LDA predicts that C26H18Se2 (space group P-1) (at 0.5 GPa) (remark: doubtful) has a hole conductivity effective mass (directional harmonic mean) of 3.712 m_0. r2SCAN+D3(BJ)-ATM gives orthopyroxene MgGeO3 (-1.5% biaxial strain in the (001) plane) a hole conductivity effective mass (directional harmonic mean) of 6.378 m_0, an E(ε) − E(0) of 3.678 meV/atom and an average in-plane stress (tensile positive) of -3.550 GPa. r2SCAN gives RbInI4O12 (space group C2) (+1% biaxial strain in the (001) plane) (remark: doubtful) a hole conductivity effective mass (directional harmonic mean) of 3.002 m_0. LDA gives InSbF6 (space group C2/m) (+3% uniaxial strain along [100], other dimensions held) a hole conductivity effective mass (directional harmonic mean) of 0.992 m_0.